HSE06 predicts that rhombohedral Sb (R-3m) (-3% biaxial strain in the (10-10) plane) has a calculated band gap of 0.00 eV. In experiments on unstrained Sb (amorphous), the band gap is 0.1 eV.